Simulation summary

Crystal  Symmetry  Case  Theory  Remark  Result
β-Ga<sub>2</sub>O<sub>3</sub>  #12  bromine replacing oxygen (BrO), 3-fold Ga-coordinated O site, mean distance 1.91 Å, total magnetic moment 1 μB for q = +2 and 0 μB for q = +1  HSE06  one charge is never the lowest (negative U); such values missed their lab check  effective phonon energy (charge +2, along the +2/+1 configuration coordinate) 25 meV; relaxation energy (charge +1, from the geometry of charge +2) 1.39 eV; Huang Rhys factor (charge +1, from the geometry of charge +2) 38; effective phonon energy (charge +1, along the +2/+1 configuration coordinate) 32 meV; emission width at 0 K (electron capture at charge +2) 0.58 eV
clean β-Si<sub>3</sub>N<sub>4</sub>(0001) surface  -  C atom (bonded to 3 H and Si; C-Si 1.85 Å; one of 5 alike) of intact adsorbed SiMe3(NHSiMe3), θ = 0.67 nm⁻²  r2SCAN on r2SCAN+rVV10 geometries  the surface is metastable, as it has a lower form; at best metastable, as a reacted form is lower  Bader charge of C (ground state) -0.70 e; Bader charge of C (with the core hole, counting its charge) -1.41 e; adsorbate's gain of Bader electrons with the core hole (which overstates the charge transfer) 0.12; range of the initial-state C 1s shifts over the like atoms (highest less lowest) 0.63 eV
H<sub>2</sub>* → 2 H* on silicon-terminated tetragonal WSi<sub>2</sub>(112) precovered with 7.2 fluorine atoms per square nanometre  -  periodic surface cell of 1.24 square nanometres  optB88-vdW//rev-vdW-DF2  not checked against measurements; the surface itself rearranges; may include a further rebuilding of the surface  reaction energy (each species adsorbed separately) -0.41 eV
CHf  #225  iron diffusion by exchange with a vacancy, substitutional on the C site, paired with a C vacancy, chemical potentials limited by the elemental phases or spontaneous vacancy formation, competing compounds neglected  PBEsol on r2SCAN geometries  the same calculation in r2SCAN missed its lab check; diffusion in real samples may be far faster  activation energy of diffusion with equilibrium vacancies (Hf-rich) 1.97 eV; activation energy of diffusion with equilibrium vacancies (C-rich) 3.18 eV
In-Zn-O in the amorphous phase (In:Zn at. ratio 2:1)  -  O atom (bonded to 3 In and 1 Zn at 2.10 to 2.27 Å), no defects, quench #6  HSE06 on r2SCAN geometries  such values missed their lab check; a learned potential made the glass  quadrupole coupling C_Q of ¹⁷O 2.09 MHz
α-cristobalite SiO2(101) with 4.9 single silanols per nm²  -  W atom (in a molecule with no bond to the surface; bonded to 4 N) of intact adsorbed W(NtBu)2(NMe2)2, coverage 0.61 per nm²  HSE06 ΔSCF on r2SCAN+rVV10 geometries  not checked against measurements; less sure for a transition metal in a compound  core-level W 4f7/2 binding-energy shift (relative to W bonded to 4 N in gaseous W(NtBu)2(NMe2)2) 0.62 eV
individual molybdenum adatom on a two-monolayer pseudomorphic cobalt film on Rh(111)  -  -  r2SCAN+rVV10  this method missed its lab check on metal adatoms; it's partly embedded in the top layer; functionals disagree on its spin; the added element's arrangement is assumed  adsorption energy from the free atom (negative if bound) -3.814 eV
Mo(110)/w-Al<sub>0.67</sub>Sc<sub>0.33</sub>N(0001)/Mo(110) capacitor in short circuit  -  8 cation planes thick, ordered alloy with zigzag chains of the rarer cation, bcc Mo strained to fit the film, single domain, with Si in place of all the outermost cations at its top interface, polarized away from the top interface, planes counted from the interface that the polarization points away from  r2SCAN+rVV10  not checked against measurements; an interface reacted  mean cation Bader charge in cation plane 7 2.22 e; mean cation Bader charge in cation plane 8 2.04 e
MgO  #225  titanium–vacancy defect pair (TiMg–VMg), charge +2, spin 1, about C2v symmetry, nucleus: Mg with 6 O at 2.00 to 2.24 Å, 2.24 Å from the atom with the most spin, mean of 2 alike  DD-PBE0 on HSE06 geometries  HSE06, which gave the structure, may spread the hole too far  quadrupole coupling eQVzz/h of ²⁵Mg 6.51 MHz; net spin on the atom (in its Voronoi cell) 0.009 electrons
4H-CSi  -  boron–beryllium defect pair (BC–BeSi), 4H polytype, charge -2, spin 1/2, on the hexagonal site of Si and the quasi-cubic site of C, about Cs symmetry, nucleus: Si with 3 C at 1.89 to 1.91 Å and 1 B at 1.91 Å, 1.91 Å from the atom with the most spin, mean of 2 alike  HSE06  -  net spin on the atom (in its Voronoi cell) 0.020 electrons; net s spin on the atom (in its PAW sphere) -0.002 electrons; net p spin on the atom (in its PAW sphere) -0.002 electrons; net d spin on the atom (in its PAW sphere) 0.009 electrons
reaction Si(CH3)(N(C(CH3)(NCH3))(CH3))* → Me-amd* + SiCH3* on Co(0001)  -  Me-amd: N,N'-dimethylacetamidinate  harmonic transition-state theory on optB88-vdW//rev-vdW-DF2  the same calculation in rev-vdW-DF2 missed its lab check on barriers  log10 of the forward rate constant in s⁻¹ (200 °C) 11.0; log10 of the forward rate constant in s⁻¹ (300 °C) 11.4; log10 of the forward rate constant in s⁻¹ (400 °C) 11.6; log10 of the backward rate constant in s⁻¹ (300 °C, per site at unit coverages) 9.3
amorphous indium gallium zinc oxide with an atomic ratio of In:Ga:Zn = 3:2:1  -  In atom (bonded to 5 O; to 6 O without the defect; 3.44 Å from the defect) at an O vacancy holding one H (charge -1; as H on metal; the missing O was bonded to 2 In and 2 Ga; nearest metals Ga at 1.7 Å, Ga at 1.9 Å, In at 2.9 Å, In at 3.4 Å and In at 3.4 Å)  HSE06 on r2SCAN geometries  such values missed their lab check, which had only other elements; a learned potential made the glass; it may ionize in a larger cell; metals trap two of the electrons, and in HSE06 such forms are almost never as stable as charge +1; includes a lasting rearrangement of the glass; the sign means little, as η is near 1  quadrupole coupling C_Q of ¹¹⁵In -300 MHz
adjacent substitutional hafnium (on the molybdenum site) and oxygen (on the sulfur site) in free-standing monolayer 2H-MoS<sub>2</sub>  -  -  r2SCAN+rVV10  not checked against measurements  formation energy when neutral (from hcp Hf, O2 gas, bcc Mo and α-S) -2.29 eV
SiHCl<sub>3</sub>* dissociation into SiCl<sub>3</sub>* and H* on Si-terminated Mo<sub>3</sub>Si(110) with 14.8 preadsorbed F atoms per nm²  -  periodic surface cell of 1.35 square nanometres  RPBE//rev-vdW-DF2  the surface itself rearranges; the layer rearranges into a lower form than its reference; the layer has a lower arrangement that the search missed; counts from the reactant's rearranged layer; the top may be too high, as its layer is in a higher form than the reactant's; may include a further rebuilding of the surface; the barrier may be too low, as DFT didn't follow the whole path; the reactant is unbound in this method, so this means little  activation barrier from the adsorbed reactant 2.63 eV
Ga-Zn-O in the amorphous phase (Ga:Zn at. ratio 5:1)  -  Ga atom (bonded to 6 O at 1.90 to 2.12 Å), no defects, quench #7  r2SCAN  such values missed their lab check; a learned potential made the glass  quadrupole coupling C_Q of ⁷¹Ga -15.2 MHz; field-gradient asymmetry η 0.72
monoclinic HfO2  P21/c  C on O's site next to interstitial Li, charge 0, spin 1/2, on the O site with 4 Hf at a mean 2.20 Å, about C1 symmetry, nucleus: Li with 4 O at 1.83 to 2.16 Å, 1 C at 2.09 Å and 2 Hf at 2.44 to 2.55 Å, part of the defect, 2.09 Å from the atom with the most spin  DD-PBE0 on HSE06 geometries  -  isotropic ⁷Li hyperfine coupling a -3.86 MHz; axial ⁷Li hyperfine coupling b (A∥ = a + 2b) 1.71 MHz; quadrupole coupling eQVzz/h of ⁷Li 0.16 MHz; net spin on the atom (in its Voronoi cell) -0.001 electrons